Compound & Symmetry & Functional & Result & experiment \\
\hline
Y6CrGe & Pmc21 & DFT (r2SCAN) & density 4.66 g/cm³; energy above competing phases 91 meV/atom; cohesive energy 4.23 eV/atom; states at Fermi level 0.72 per eV per atom & - \\
La2MnN2 & I4/mmm & DFT (r2SCAN) & volume 18.1 Å³/atom & - \\
LaNbO3 & Pca21 & DFT (r2SCAN) & formation energy -3.23 eV/atom & - \\
GeS & R-3m & r2SCAN+rVV10 & density 4.10 g/cm³; energy above competing phases 32 meV/atom; cohesive energy 3.84 eV/atom & GeS (Pnma): cohesive energy = 3.71 eV per atom (heats of formation); GeS (amorphous): density = 3.31 g/cm³ (red-brown form, specific gravity) \\